crystal; symmetry; theory; result
indium metal (In); I4_1/amd, no. 141; rSCAN; "density of states within about 0.2 eV of the Fermi energy 0.516 states/eV per atom; mean Fermi speed 13.53 10⁵ m/s"
MoNb3Ru5Ti; Pm, no. 6; PW91; density of states within about 0.2 eV of the Fermi energy 0.678 states/eV per atom